DFT results

crystal & case & functional & remark & I 3d5/2 BE shift (reference: I attached to Si in SiI$_{4}$ vapor) [eV] \\
\hline
amorphous HfO2 with 6.7 OH per nm² & I atom (in I3Si; bonded to Si; one of 3 alike) of reacted SiI4 (split into I3Si (on O) and I (on Hf)), coverage 0.84 per nm² & HSE06 ΔSCF on r²SCAN+rVV10 geometries & not checked against measurements; one small patch, and a learned potential made the glass; other products may be lower & -1.72 \\